DFT results

Calculations on a (0001) surface slab of Ta5Mo2 (slab thickness ca. 13 Å, Miller indices {111} in the underlying cubic lattice, V substitution at the outermost Ta positions) with vdW-DF-C09 yield an electron work function of 3.33 eV. Calculations on a Mg-on-Ir substitution (Mg_Ir) in A15 Cr3Ir (12.5% Mg doping) with AM05 yield a near-Fermi-level density of states (DOS, window half-width ≈ 0.4 eV) of 1.268 states/eV per atom. Calculations on Sc3ZrPd2 (110) (space group P4/mmm) (9.3 Å slab) with GGA-PBEsol (remark: doubtful) yield a near-Fermi-level density of states (DOS, window half-width ≈ 0.2 eV) of 0.795 states/eV per atom. Calculations on Zr4Au2ZnHg (space group Cmmm) with GGA-PBEsol yield a crystallographic density D_x of 11.18 g/cm3, a ⟨d_NN⟩ of 2.975 Å, a Zn–neighbour distance averaged over the 12 closest atoms of 2.988 Å and a Hg–neighbour distance averaged over the 12 closest atoms of 3.006 Å. With GGA-PBEsol, we obtain for a Cd-on-Au substitution (Cd_Au) in LaYAuSi3 (space group Fmmm) (substitution level 1/4) a near-Fermi-level density of states (DOS, window half-width ≈ 0.4 eV) of 0.350 states/eV per atom. With OFR2, we obtain for V5BGe3 (space group P63/mcm) a near-Fermi-level density of states (DOS, window half-width ≈ 0.4 eV) of 0.729 states/eV per atom. With SG4, we obtain for Pt5Ag4 (100) (space group I4/mmm) (8.5 Å slab) a near-Fermi-level density of states (DOS, window half-width ≈ 0.2 eV) of 1.021 states/eV per atom. Calculations on Ru4Ir (space group R-3m) with GGA-PBEsol yield a near-Fermi-level density of states (DOS, window half-width ≈ 0.4 eV) of 0.981 states/eV per atom. With GGA-PBEsol, we obtain for IrAsTe (001) (space group P21/c) (12.4 Å slab) an ionization potential of 4.77 eV. With r²SCAN, we obtain for a Re-on-Mn substitution (Re_Mn) in φ-Mn3Al10 (substitution level 1/6) an energy of substitution of -0.17 eV. Calculations on ordered Ge0.4Si0.6 (100) (space group C2/c) (H-capped slab of thickness 8.7 Å) with LAK (remark: doubtful: it includes the strain energy of another functional's geometry) yield an excess energy per unit surface area vs. the bulk and free H2 molecules of 0.243 J/m^2. Calculations on Ti2IrNiCu2Al2 (space group P-4m2) with HSEsol yield a near-Fermi-level density of states (DOS, window half-width ≈ 0.4 eV) of 0.433 states/eV per atom.